We ran DFT-r2SCAN on C segregated at the Σ9 (114)[1-10] symmetric tilt grain boundary in bcc W (solute coverage of one atom per 0.85 nm²) (remark: this method missed its lab check) and found that its segregation energy from an interstitial site in bulk W (negative if bound) (most stable site) is -3.21 eV.